the reaction Rh(acac)(cod)* → Rh(acac)* + cod* on Rh(111) precovered with 2.5 CH3 per nm², 1.57 nm² cell, acac: acetylacetonate, cod: 1,5-cyclooctadiene
functional: harmonic transition-state theory on optB88-vdW//rev-vdW-DF2
remark: the same calculation in rev-vdW-DF2 missed its lab check on clean surfaces' barriers; the search may have missed a lower arrangement of the layer; DFT didn't follow the whole path; may be too fast, as any rise to the separated fragments isn't counted
log10 of the reaction probability per collision from the gas (300 °C, if the layer doesn't block it): 0.0

polar Pca2₁ ZrO2 containing Ga on 6.25% of cation sites together with compensating O-site vacancies on 1.56% of O sites, mechanically free, single Zr30Ga2O63 SQS, monodomain, long axis as 1, polarization as 3, sign of P taken from the fluorite reference
functional: HSE06
remark: not checked against measurements
piezoelectric constant d33: -0.6 pm/V
piezoelectric constant d31: -4.2 pm/V
piezoelectric constant d32: -3.5 pm/V
piezoelectric constant d15: -5.5 pm/V
piezoelectric constant d24: 12.4 pm/V
piezoelectric constant d33,f of a clamped film (along c): -2.76 pm/V